Simulation summary

Compound	Symmetry	System	experiment	Functional	Remark	Result
Al₂Hf₂Ni₃Pd	P3m1, No. 156	neutral native Pd interstitial, pure-element reservoirs, 32-atom supercell	-	HSE06 hybrid DFT	doubtful: it includes the strain energy of another functional's geometry	formation energy 0.15 eV
CdHgZn2Te4	P-4m2	-	-	SOGGA11	doubtful: it includes the strain energy of another functional's geometry	formation energy -0.40 eV/atom
Ni2VPO7	Cm	-	-	HSE06 hybrid DFT	-	lattice constant a 6.295 Å; lattice constant b 8.402 Å; lattice constant c 4.717 Å
CuGa₂In₂O₈Zn	Pm, No. 6	-	-	r2SCAN meta-GGA	-	mean distance from Zn to its 4 nearest neighbours 1.965 Å; mean distance from Cu to its 4 nearest neighbours 2.002 Å
Ni₄Ti	I4/m, No. 87	(110) surface plane, d_slab = 11.9 Å	-	r2SCAN+rVV10	-	work function 4.50 eV
CoFeMnNi	P3m1, No. 156	-	CoFeMnNi (Fm-3m): shear modulus 77 GPa (polycrystal)	MEAM (force field)	-	shear modulus (Hill average) 63.86 GPa; Young's modulus (Hill average) 171.3 GPa; elastic constant C11 274.1 GPa; elastic constant C12 141.6 GPa; elastic constant C13 123.5 GPa; elastic constant C33 298.3 GPa
AgAtCa₂O₆	R3, No. 146	neutral Ag monovacancy, 40-atom simulation cell	-	HSE12	doubtful	calculated widest gap near the Fermi level 0.954 eV; calculated gap between filled and empty levels 0.954 eV; net spin moment of the cell 1 μB; largest spin moment on one atom 0.155 μB
AsPt₅Zn	P4/mmm, No. 123	Al replacing As, 1 out of 4	-	r2SCAN meta-GGA	-	density of states within about 0.4 eV of the Fermi level 0.531 states/eV per atom
InIr₂Ti	P4/mmm, No. 123	neutral Ti monovacancy, 32-atom simulation cell	-	GGA-PBEsol	-	density of states within about 0.4 eV of the Fermi level 0.385 states/eV per atom
BiI₆InRb₂	Fm3̄m, No. 225	-	-	GW (G₀W₀@r2SCAN)	-	calculated band gap 1.10 eV
CsS₂SeTi	P1̄, No. 2	(100) surface plane, d_slab = 21.5 Å	-	r2SCAN meta-GGA	-	ionization potential 5.23 eV
Sb₄Zr₃	I4/mmm, No. 139	Hf replacing Zr (14-fold site), 1 out of 15	-	HSE06 hybrid DFT	-	substitution energy 0.51 eV